Simulation summary

Pt-Ag-Cu compound Pt2AgCu4 [R3m, #160] by r²SCAN+D3(BJ) -> V/N 13.3 A^3/atom
BaH4O2Br2 [C2/c, #15], neutral H vacancy (site 2 of 2), vs. pure elements, 36 atoms/cell by hybrid DFT (HSE06) -> energy of formation 2.77 eV
Ca-Ni-Cu-Ga compound Ca2Ni3CuGa4 [P-4m2, #115], neutral Cu on the Ni site (5-fold site), supercell of 30 atoms by DFT-LDA -> density of states within about 0.4 eV of the Fermi energy 0.552 states/eV per atom
Sc3SiC [Pm-3m, #221], substitutional As on the Si site, sublattice concentration 1/7 by DFT-LDA (remark: doubtful: it includes the strain energy of another functional's geometry) -> substitution energy -0.61 eV
L12 Au3Cu, substitutional Ge on the Cu site, sublattice concentration 1/8 by hybrid DFT (HSE06) -> substitution energy 0.81 eV
Bi3Se4 [R-3m], Br substituting for Se (6-fold site), 1 in 16 by HSE06+D3(BJ) -> substitution energy 0.46 eV
Ca2Cu3ZnGe4 [P-4m2], neutral Cu-on-Ge antisite (site 2 of 3), 30-atom cell, from the pure elements by DFT (PBEsol) -> energy of formation 0.50 eV
GeSi5 [Cc, #9] by DFT (r2SCAN) -> a-axis length 6.707 Å, lattice parameter b 11.62 Å, length of lattice vector c 6.708 Å
Ba2CaAg2S4 (barium calcium silver sulfide) [C2/m, #12] by hybrid DFT (HSE06) -> a-axis length 15.37 Å, lattice parameter b 4.107 Å, length of lattice vector c 7.522 Å, ρ_calc 4.924 g/cm^3, mean nearest-neighbor separation 2.731 Å, lattice angle β of the conventional cell 110.6 degrees
(110)-oriented monoclinic ZrO2 surface [P21/c, #14], t_film = 7.3 Å by optB88-vdW -> electron affinity 2.43 eV; vs expt.: ZrO2 (phase not stated): electron affinity = 2.5 eV
TaMoRuCo4Rh [Amm2] by HISS+SOC -> theoretical E_g 0.00 eV
TiTaSi [P4/nmm] by MVS -> density of states within about 0.2 eV of the Fermi energy 0.532 states/eV per atom
Na4AgCl5 (sodium silver chloride) [R-3m, #166], (11-20) surface, t_film = 7.9 Å by hybrid DFT (HSE06) (remark: doubtful: it includes the strain energy of another functional's geometry) -> surface energy γ 0.30 J/m^2
RaCd2As2 (radium cadmium arsenide) [P-3m1, #164] by hybrid DFT (HSE06) -> a-axis length 4.577 Å, length of lattice vector c 7.925 Å, ρ_calc 6.937 g/cm^3, mean nearest-neighbor separation 2.893 Å, average bond length from Ra to its 6 closest atoms 3.402 Å
ScHfZr2N4 (scandium hafnium zirconium nitride) [P2/m, #10], neutral C interstitial defect, supercell of 32 atoms by r²SCAN+SOC -> density of states within about 0.4 eV of the Fermi energy 0.248 states/eV per atom
InAlP2 (indium aluminum phosphide) [Pmm2, #25], neutral Al vacancy (site 3 of 3), supercell of 24 atoms by hybrid DFT (HSE06) -> theoretical largest energy gap near the Fermi level 1.651 eV, theoretical E_gap (HOMO-LUMO) 0.000 eV; vs expt.: Al0.5In0.5P (alloy, F-43m): smallest direct gap = 2.61 eV (film, 6e+17 carriers per cm³, p-type cladding layer in laser structure, photoreflectance)
MgB (magnesium boride) [R-3m, #166], (11-20) surface, t_film = 7.8 Å by DFT-LDA -> density of states within about 0.2 eV of the Fermi energy 0.292 states/eV per atom
La2CoPtO6 (lanthanum cobalt platinum oxide) [P21/c, #14] by DFT (r2SCAN) -> V/N 12.6 A^3/atom
Sc-Ir-Rh-Cu compound Sc6IrRh3Cu2 [Cm, #8] by SOGGA (remark: doubtful: it includes the strain energy of another functional's geometry) -> E_mix (ref. Sc3Ir2Cu and Sc3Rh2Cu, both Cmmm) -2.972 meV per atom
Ba-Pt-Ag compound Ba4PtAg2 [C2/m, #12] by MACE-MPA-0 (machine-learned potential) -> E_form -0.41 eV per atom
Fe-Co-Ni-Au compound Fe2Co2Ni5Au3 [Cm, #8] by hybrid DFT (HSE06) -> magnetic moment 1.28 μB/atom
Sr2RhNi3Sb4 (strontium rhodium nickel antimonide) [P-4m2, #115] by DFT (PBEsol) -> density of states within about 0.4 eV of the Fermi energy 0.622 states/eV per atom
KNaPdS2 (potassium sodium palladium sulfide) [Cmc21, #36], (010) surface, t_film = 11.0 Å by HISS -> theoretical E_g 1.76 eV
Zr2MnIr2CuAl2 [P-4m2, #115], substitutional Pt on the Ir site (site 1 of 2), sublattice concentration 1/8 by r²SCAN+rVV10 -> density of states within about 0.4 eV of the Fermi energy 0.405 states/eV per atom
FeC6N6H8O2 [C2/m, #12], substitutional S on the N site (next to 2 C), sublattice concentration 1/12 by r²SCAN+rVV10 -> total magnetic moment per cell 9 μB, highest spin moment of any atom 3.746 μB
TaGaOCl4, isolated sheet by DFT-LDA -> VBM depth below vacuum 7.30 eV
Ti4SiN2 [Cmcm, #63], neutral N self-interstitial, vs. pure elements, 42 atoms/cell by BEEF-vdW (remark: doubtful: it includes the strain energy of another functional's geometry) -> energy of formation -0.23 eV
Ca-Pt-Pd-Ga compound CaPtPdGa2 [P4/nmm, #129], (100) surface, t_film = 8.2 Å by v2-sregTM -> theoretical E_g 0.00 eV
Hf-Zr-Ga compound HfZrGa6 [P4/mmm, #123], substitutional Sn on the Ga site (next to 8 Ga and 4 Hf), sublattice concentration 1/24 by r²SCAN+rVV10 (remark: doubtful) -> substitution energy 1.11 eV
CaBi2S4 (calcium bismuth sulfide) [R-3m, #166], isolated sheet, 1-layer slab by DFT (r2SCAN) -> theoretical minimum direct energy gap 2.285 eV
OsSbTe [P21/c, #14], neutral Os vacancy, supercell of 36 atoms by DFT (r2SCAN) -> mean radial displacement of the defect's first coordination shell (positive outward) 0.004 Å, greatest distance moved by any host atom 0.157 Å
CaZrIr4Si4 (calcium zirconium iridium silicide) [P4/mmm, #123] by rev-vdW-DF2 -> density of states within about 0.4 eV of the Fermi energy 0.307 states/eV per atom